PET-OMat-S (machine-learned potential) predicts that 1T-TaS2 (remark: doubtful: it includes the strain energy of another functional's geometry) has an energy relative to the Fmm2 structure of 13.74 meV/atom.